Computed values

Ra3Pb2O3 (space group P4/nmm), (001) surface by r²SCAN (remark: on the first side of (001), nearest to O and Ra) → kinetic barrier to dissociation of surface-bound H2 with the r2SCAN meta-GGA 0.08 eV, r2SCAN saddle-point energy for H2 dissociation -0.02 eV
π-YBO3 by HSE → computed energy band gap 7.19 eV
zinc-blende CdSe (space group F-43m) by r²SCAN → mass per unit volume 5.52 g/cm3, energy relative to competing phases -417 meV per atom, crystal binding energy relative to isolated atoms 2.57 eV/atom; vs experiment: density = 5.67 g/cm³ (zincblende); CdSe (P63mc): cohesive energy = 484 kJ/mol, or 2.51 eV per atom (heats of formation)
Ac4Bi2MgO4 (space group I4/mmm) by HSE → computed minimum vertical gap between the valence and conduction bands 0.75 eV
triclinic gadolinium bismuth oxide (Gd9BiO15) (space group P-1, no. 2) by r²SCAN → bulk modulus B0 83 GPa
Ca3Y2Ge5 (space group Cmcm) by r²SCAN → elastic shear modulus 46 GPa, Young modulus 112 GPa
monoclinic ZnAlON (space group P2_1/c, no. 14), Be_{Al} by r²SCAN, against HSE06's band edges → energy of the defect's acceptor level (E_VBM = 0) 1.60 eV, ionisation energy of the defect's deepest level with respect to the closer band edge 1.60 eV
orthorhombic KNaBaCu4O8 (space group Pmmn, no. 59) by r²SCAN → bulk modulus B0 57 GPa
rhombohedral lanthanum gallium aluminum oxide (La2GaAlO6) (space group R-3, no. 148) by HSE → computed minimum vertical gap between the valence and conduction bands 5.84 eV, computed band gap including spin-orbit coupling 5.75 eV
CuMgVO4 (space group Cmcm) by r²SCAN+U → bulk modulus B0 130 GPa
2H-NbS2 (space group P6_3/mmc, no. 194) by optB86b-vdW → cell volume per atom 19.0 Å^3/atom
Ca4As2O (space group I-42d), (100) surface by r²SCAN+rVV10 → VBM depth below vacuum 3.35 eV
trigonal Hf4C3Sb2 (space group P-3m1, no. 164), NSP calculation by r²SCAN → cell volume per atom 17.6 Å^3/atom
orthorhombic titanium antimonide (Ti3Sb) (space group Cmme, no. 67) by r²SCAN → maximum local moment m_max 1.05 μB, magnetic polarization J 0.00 T, magnitude of the spin polarization at the Fermi level 0.00 %, energy of the lowest non-ferromagnetic order relative to the ferromagnetic state -20.9 meV per magnetic atom
orthorhombic Fe3Pd5 intermetallic (space group Cmmm, no. 65) by r²SCAN → maximum local moment m_max 3.43 μB, magnetic polarization J 1.20 T, magnitude of the spin polarization at the Fermi level 56 %, energy of the lowest non-ferromagnetic order relative to the ferromagnetic state 25 meV per magnetic atom
orthorhombic copper beryllium aluminum sulfide (CuBe2AlS4) (space group Pmn2_1, no. 31) by r²SCAN, averaged at 300 K, over all directions → average hole effective mass 1.62 m_0